Task: estimate the DFT (r2SCAN) result for ErPdGe (space group Imm2).
Answer: states at the Fermi level 0.35 per eV per atom